First-principles data

ordered TaW4.5Mo0.5 (space group P-3m1)
functional: PET-MAD-S 1.6 (machine-learned potential)
shear modulus (Hill average): 109.8 GPa
Young's modulus (Hill average): 281.6 GPa
elastic constant C11: 362.4 GPa
elastic constant C12: 141.9 GPa
elastic constant C13: 143.0 GPa
elastic constant C33: 357.6 GPa

ordered Al0.75In1.25O3 (space group Imm2)
functional: DFT (PBEsol)
transverse speed of sound in a polycrystal: 2.943 km/s
elastic Debye temperature: 434.4 K

La8Al2Ge (lanthanum aluminum germanide) (space group C2/m), (001) surface plane, 20.1 Å slab
functional: DFT (LDA)
density of states within about 0.2 eV of the Fermi level: 1.015 states/eV per atom

ZrSnSe4 (space group Pmn21)
functional: rVV10
density of states within about 0.4 eV of the Fermi level: 0.368 states/eV per atom
shear modulus (Hill average): 12.77 GPa
Young's modulus (Hill average): 34.10 GPa
Poisson's ratio (Hill average): 0.335

Li2TlCl3 (lithium thallium chloride) (space group P-4m2)
functional: hybrid DFT (HSE06)
mean electron effective mass: 0.78 m_e

Sc6Ru5Co (space group Immm)
functional: DFT (PBEsol)
volume: 15.7 Å³/atom

Ni3Cu (space group Imm2), neutral Cu vacancy, 36-atom cell
functional: DFT (r2SCAN)
density of states within about 0.4 eV of the Fermi level: 1.073 states/eV per atom
spin polarisation near the Fermi level: -69.46 %
net spin moment of the cell: 17.2 μB
largest spin moment on one atom: 0.745 μB

intermetallic Ti6Sn2Pt (space group P-62m)
functional: hybrid DFT (HSE06)
density of states within about 0.4 eV of the Fermi level: 0.670 states/eV per atom

Ca2PdIn (space group P4/mmm), Hg substituting for In, 1 in 8
functional: DFT (PBEsol)
density of states within about 0.4 eV of the Fermi level: 0.519 states/eV per atom

ordered Mg0.75Zn0.25O(100) surface (space group Imm2), 7.0 Å slab
functional: SevenNet-l3i5 (machine-learned potential)
surface energy: 1.09 J/m2

NaAgIn2Te4 (sodium silver indium telluride) (space group I-42m)
functional: PET-OMat-S (machine-learned potential)
shear modulus (Hill average): 8.98 GPa
Young's modulus (Hill average): 24.36 GPa
elastic constant C11: 35.09 GPa
elastic constant C12: 25.23 GPa
elastic constant C13: 23.55 GPa
elastic constant C33: 39.33 GPa

intermetallic Ti2TaBi(110) surface (space group P4/mmm), 4.9 Å slab
functional: DFT (PBEsol)
work function: 4.29 eV

intermetallic TiTa2Mo6(10-10) surface (space group P-31m), 13.3 Å slab
functional: DFT (PBEsol)
work function: 4.64 eV

LaSbP2(010) surface (space group Cm), 4.0 Å slab
functional: PBEsol+D3(BJ)
ionization energy: 5.32 eV

Ti8Co5Ir3 (space group I4/mmm)
functional: DFT (r2SCAN)
remark: doubtful: the cell and its end members may not have kept one structure
energy of mixing from TiIr and TiCo in the P4/mmm structure: -44.31 meV/atom

Zn2Hg3Mg2SbTe6 (space group P1), two solute atoms far from each other
functional: optB88-vdW
remark: doubtful: it includes the strain energy of another functional's geometry
interaction energy of the pair (negative for attraction): 0.292 eV